crystal	symmetry	case	method	remark	result
amorphous ZrO2 on amorphous SiO2	-	O atom (bonded to 3 Zr at 1.97 to 2.60 Å; 1.5 Å from the defect's centre; 2.1 Å into the amorphous ZrO2 from the interface) at an O vacancy (charge 0; 2.8 Å into the amorphous ZrO2 from the interface) in a stack	r²SCAN ΔSCF on HSE06 geometries	atoms' shifts narrowly missed their lab check; one small model of the interface; includes a wider rearrangement of the stack; atoms move off their sites	O 1s binding energy shift relative to the average inside the defect-free amorphous ZrO₂ -0.41 eV
In-Ga-O in the amorphous phase (In:Ga at. ratio 2:1)	-	O atom (of a hydroxyl; neighbours Ga at 2.18 Å (which has 6 O), In at 2.22 Å (5 O), In at 2.45 Å (6 O); H at 0.967 Å; 0.97 Å from the defect) at an O vacancy holding two H (charge +2; as one H on metal and a hydroxyl; the missing O was bonded to 2 In and 1 Ga; nearest metals Ga at 1.9 Å, In at 2.2 Å, In at 2.2 Å, In at 3.4 Å and In at 3.7 Å)	LAK ΔSCF on r²SCAN geometries	a learned potential made the glass; without the cell's charged background, about 0.2 eV higher per unit of positive charge	oxygen 1s core-level binding energy minus its mean value in the film without defects 1.94 eV
a-Al₂O₃ on a-In₃GaZn₂O₈	-	O atom (bonded to 1 Al at 1.77 Å and 2 In at 2.07 to 2.15 Å; 2.5 Å from the defect's centre; 2.0 Å into the amorphous In3GaZn2O8 from the interface) at an O vacancy with added S (charge +4; 1.3 Å into the amorphous In3GaZn2O8 from the interface) in a stack	r²SCAN ΔSCF on HSE06 geometries	atoms' shifts narrowly missed their lab check; one small model of the interface; includes a wider rearrangement of the stack; atoms move off their sites; the passivant doesn't stay bonded at the defect	O 1s chemical shift relative to the same atom in the absence of the defect 1.45 eV
bare cubic TaN(100), distorted	-	O atom (bonded to N, and to Ta of the surface) of intact adsorbed NO, coverage 0.65 per nm²	PBEsol ΔSCF on r²SCAN+rVV10 geometries	not checked against measurements; the thin slab distorts; the surface is metastable, as it has a lower form; the slab is probably too thin, so it may be 0.4 eV off; a bond of the surface opens	work-function-corrected O 1s binding energy shift vs. O with 2 bonded H neighbours in H₂O vapour (Φ of the adsorbate-free surface added) -4.41 eV
aminated monoclinic HfO2(001), with 3.8 bridging NH2 and 3.8 bridging OH per nm²	-	O atom (bonded to Mo; accepting an H bond from N; one of 2 alike) of intact adsorbed MoO2Cl2, coverage 0.95 per nm²	PBEsol ΔSCF on r²SCAN+rVV10 geometries	not checked against measurements; the surface is metastable, as it has a lower form	O 1s BE shift (reference: O attached to Mo in MoO₂Cl₂ vapor) -3.11 eV
In-Zn-O in the amorphous phase (In:Zn at. ratio 5:1)	-	O atom (of a hydroxyl; neighbours In at 2.24 Å (which has 6 O), In at 2.42 Å (5 O), In at 2.51 Å (5 O); H at 0.971 Å; 0.97 Å from the defect) at an O vacancy holding two H (charge +2; as one H on metal and a hydroxyl; the missing O was bonded to 3 In; nearest metals In at 2.0 Å, In at 2.3 Å, In at 2.7 Å, Zn at 2.8 Å and In at 3.5 Å)	r²SCAN ΔSCF	a learned potential made the glass; without the cell's charged background, about 0.2 eV higher per unit of positive charge	oxygen 1s core-level binding energy minus its mean value in the film without defects 1.66 eV
Ga-Zn-O in the amorphous phase (Ga:Zn at. ratio 1:1)	-	O atom (of a hydroxyl; neighbours Ga at 1.86 Å (which has 5 O), Zn at 1.94 Å (4 O); H at 0.983 Å; 0.98 Å from the defect) at interstitial H (charge -1; as a hydroxyl; nearest metals Zn at 2.4 Å, Ga at 2.5 Å, Ga at 2.6 Å, Zn at 2.7 Å and Ga at 3.0 Å)	LAK ΔSCF on r²SCAN geometries	a learned potential made the glass; metals trap two of the electrons; includes a lasting rearrangement of the glass; without the cell's charged background, about 0.2 eV higher per unit of positive charge	oxygen 1s core-level binding energy minus its mean value in the film without defects 0.96 eV
hydroxylated anatase TiO2(001), with 4.7 terminal OH per nm²	-	O atom (in C3H8O2Ti; bonded to H and Ti; accepting an H bond from O, donating an H bond to O) of the adsorbed product of the step (O)2Ti(OiPr)2* + H2O → (O)2Ti(OH)(OiPr)* + iPrOH (earlier: Ti(OiPr)4 binds at O-H and loses OiPr as iPrOH, then the grafted group loses OiPr as iPrOH to another O-H), coverage 0.78 per nm²	r²SCAN ΔSCF on r²SCAN+rVV10 geometries	not checked against measurements; the real surface's full reconstruction is left out; the product may have lower forms	O 1s binding energy shift relative to O bonded to 2 H in gas-phase H₂O -3.35 eV; initial-state component of the O 1s binding energy shift with respect to O coordinated by 2 H atoms in gaseous H₂O 0.24 eV; O 1s final-state shift (screening part only) vs. O bonded to 2 H in H₂O(g) -3.59 eV
In-Ga-O in the amorphous phase (In:Ga at. ratio 1:1)	-	O atom (of a hydroxyl; neighbours Ga at 1.90 Å (which has 5 O), In at 2.08 Å (5 O); H at 0.966 Å; 0.97 Å from the defect) at interstitial H (charge +1; as a hydroxyl; nearest metals In at 2.5 Å, Ga at 2.5 Å, Ga at 2.7 Å, Ga at 3.1 Å and Ga at 3.1 Å)	r²SCAN ΔSCF	a learned potential made the glass; includes a lasting rearrangement of the glass; without the cell's charged background, about 0.2 eV higher per unit of positive charge	oxygen 1s core-level binding energy minus its mean value in the film without defects 1.76 eV
cubic Y2O3	Ia-3	Hf on Y's site next to a vacancy of Y, charge -2, on the Y site with 6 O at 2.28 Å and the Y site with 6 O at 2.25 to 2.33 Å, atom: O with 3 Y at 2.13 to 2.24 Å, 2.6 Å from the defect	r²SCAN ΔSCF	such values missed their lab check	O 1s XPS chemical shift relative to the defect-free host -1.27 eV; initial-state term of ΔEB(O 1s) (defective minus perfect crystal) -1.25 eV; final-state relaxation contribution to the O 1s BE shift from the perfect-lattice value -0.02 eV
SiO₂ on polar-face Al₀.₂₅Ga₀.₇₅N	-	O atom (bonded to 1 Si at 1.60 Å and 1 Ga at 1.81 Å with an angle of 120°; 3.1 Å from the defect's centre; 1.0 Å into the amorphous SiO2 from the interface at the metal face (0001) of Al0.25Ga0.75N) at a Ga dangling bond (backed by three N) (charge -1; 0.2 Å into the Al0.25Ga0.75N from the interface at the metal face (0001) of Al0.25Ga0.75N) in a stack	r²SCAN ΔSCF on HSE06 geometries	atoms' shifts narrowly missed their lab check; one small model of the interface	O 1s binding energy shift relative to the average inside the defect-free amorphous SiO₂ -2.22 eV
Ga-Zn-O in the amorphous phase (Ga:Zn at. ratio 5:1)	-	O atom (neighbours Ga at 1.77 Å (which has 4 O), Ga at 1.78 Å (4 O); 2.84 Å from the defect) at an O vacancy (charge +2; the missing O was bonded to 3 Ga; nearest metals Ga at 2.2 Å, Ga at 2.4 Å, Ga at 2.5 Å, Ga at 2.5 Å and Ga at 2.8 Å)	HSE06 ΔSCF on r²SCAN geometries	not checked against measurements; a learned potential made the glass; includes a lasting rearrangement of the glass; without the cell's charged background, about 0.2 eV higher per unit of positive charge	oxygen 1s core-level binding energy minus its mean value in the film without defects -0.60 eV
amorphous In-Ga-Zn oxide (In:Ga:Zn = 1:3:6)	-	O atom (neighbours Zn at 1.95 Å (which has 4 O), Zn at 1.99 Å (4 O), Zn at 2.01 Å (4 O), Zn at 2.11 Å (4 O)), defect-free, quenched sample 6	r²SCAN ΔSCF	not checked against measurements; a learned potential made the glass	oxygen 1s core-level binding energy minus its mean value in the film without defects -0.10 eV
a-HfO₂ on a-InGaZn₄O₇	-	O atom (bonded to 2 Zn at 1.97 to 2.04 Å and 1 In at 2.05 Å; 2.8 Å from the defect's centre; 5.5 Å into the amorphous InGaZn4O7 from the interface) at an O vacancy (charge +2; 5.5 Å into the amorphous InGaZn4O7 from the interface) in a stack	HSE06 ΔSCF	atoms' shifts narrowly missed their lab check; one small model of the interface; includes a wider rearrangement of the stack	O 1s chemical shift relative to the same atom in the absence of the defect 0.55 eV
clean, dimerized Si₀.₅Ge₀.₅(100) with p(2x2) dimer buckling	-	O atom (bonded to H and C, and to Si of the surface) of intact adsorbed EtOH, coverage 0.82 per nm²	HSE06 ΔSCF on r²SCAN+rVV10 geometries	not checked against measurements; one random arrangement of the alloy	O 1s core-level shift relative to O bonded to H and C in gaseous EtOH 0.80 eV
a-Al₂O₃ on a-InGaZnO₄	-	O atom (bonded to 1 Zn at 1.94 Å and 3 In at 2.13 to 2.21 Å; 3.2 Å from the defect's centre; 3.0 Å into the amorphous InGaZnO4 from the interface) at an O vacancy with added N (charge -1; 0.1 Å into the amorphous InGaZnO4 from the interface) in a stack	HSE06 ΔSCF	atoms' shifts narrowly missed their lab check; one small model of the interface; includes a wider rearrangement of the stack	O 1s binding energy shift relative to the average inside the defect-free amorphous InGaZnO₄ -0.44 eV
Al₂O₃ on (001)-oriented Ge	-	O atom (bonded to 1 Ge at 1.84 Å and 2 Al at 1.85 to 1.92 Å; 1.8 Å from the defect's centre; 1.5 Å into the amorphous Al2O3 from the interface) at a Ge dangling bond (backed by three Ge) (charge +1; 0.3 Å into the Ge from the interface) in a stack	r²SCAN ΔSCF on HSE06 geometries	atoms' shifts narrowly missed their lab check; one small model of the interface; includes a wider rearrangement of the stack	O 1s chemical shift relative to the same atom in the absence of the defect 2.09 eV
HfO2/SiO2 on Si0.5Ge0.5(001) strained to Si	-	O atom (bonded to 1 Si at 1.61 Å and 2 Hf at 2.11 to 2.26 Å; 0.4 Å into the amorphous SiO2 from the SiO2/HfO2 interface nearest the channel's lower face) in a stack	r²SCAN ΔSCF on HSE06 geometries	atoms' shifts narrowly missed their lab check; one small model of the interface; the alloy is an ordered stand-in	O 1s core-level shift relative to the mean binding energy inside the amorphous SiO₂ on the channel's top face -0.43 eV
bare GaN(101̄0) surface	-	O atom (bonded to C, and to Ga of the surface) of intact adsorbed HCOOH, coverage 1.01 per nm²	HSE06 ΔSCF on r²SCAN+rVV10 geometries	not checked against measurements; at best metastable, as a reacted form is lower	O 1s BE shift (reference: O attached to C in HCOOH vapor) -3.58 eV
silanol-terminated SiO₂ (α-cristobalite, (101) face) with 4.9 single ≡Si–OH sites per nm²	-	O atom (in C3H8O3V; bonded to H and V; donating an H bond to O) of the adsorbed product of the step O-VO(OiPr)2* + H2O → O-VO(OH)(OiPr)* + iPrOH (earlier: VO(OiPr)3 binds at O-H and loses OiPr as iPrOH), coverage 0.61 per nm²	HSE06 ΔSCF on r²SCAN+rVV10 geometries	not checked against measurements; the product may have lower forms	core-level O 1s binding-energy shift (relative to O bonded to V in gaseous VO(OiPr)3) 1.01 eV
In-Ga-O in the amorphous phase (In:Ga at. ratio 1:5)	-	O atom (neighbours Ga at 1.83 Å (which has 4 O), Ga at 1.89 Å (4 O), Ga at 2.14 Å (5 O); 1.45 Å from the defect) at an O vacancy (charge +2; the missing O was bonded to 1 In and 2 Ga; nearest metals Ga at 1.7 Å, Ga at 2.3 Å, In at 2.5 Å, Ga at 3.0 Å and Ga at 3.2 Å)	r²SCAN ΔSCF	not checked against measurements; a learned potential made the glass; without the cell's charged background, about 0.2 eV higher per unit of positive charge	oxygen 1s core-level binding energy minus its mean value in the film without defects 0.03 eV
cubic CeO₂	-	complex formed by scandium replacing cerium and an oxygen-site vacancy, charge +1, atom: O with 4 Ce at 2.32 to 2.38 Å, 4.5 Å from the defect	HSE06 ΔSCF on r²SCAN geometries	such values missed their lab check	O 1s XPS chemical shift relative to the defect-free host 0.22 eV
amorphous In-Ga-Zn-O (In:Ga:Zn = 2:1:2)	-	O atom (neighbours Zn at 2.05 Å (which has 4 O), In at 2.10 Å (4 O), In at 2.15 Å (6 O), In at 2.17 Å (4 O); 2.68 Å from the defect) at an O vacancy with one H 2.2 Å away (charge -1; as H on metal; the missing O was bonded to 3 In and 1 Ga; the metals nearest to the vacant site are Ga at 1.6 Å, In at 2.2 Å, In at 2.5 Å, In at 2.5 Å and Ga at 3.4 Å)	r²SCAN ΔSCF	not checked against measurements; a learned potential made the glass; it may ionize in a larger cell; metals trap two of the electrons, and in HSE06 such forms are almost never as stable as charge +1; without the cell's charged background, about 0.2 eV higher per unit of positive charge	oxygen 1s core-level binding energy minus its mean value in the film without defects 0.71 eV
amorphous In-Ga-Zn-O (In:Ga:Zn = 10:1:1)	-	O atom (neighbours Zn at 2.02 Å (which has 4 O), In at 2.05 Å (5 O), In at 2.12 Å (6 O)), defect-free, quenched sample 6	LAK ΔSCF on r²SCAN geometries	not checked against measurements; a learned potential made the glass	oxygen 1s core-level binding energy minus its mean value in the film without defects -0.06 eV